Computed values

Compound	Symmetry	Functional	Result
SrLa5In6	Immm	r2SCAN	resistivity–mean free path product along the worst axis 28.6 ×10⁻¹⁶ Ω m²
La3Pd4Cu2	C2/m	r2SCAN	density of electronic states at εF 0.38 per eV per atom
Br₂Se₂V	P-1, no. 2	HSE06	calculated smallest direct gap 2.15 eV
AgBrO₄Tc	C2/m, no. 12	r2SCAN	energy offset between the first and second valence bands 0.30 eV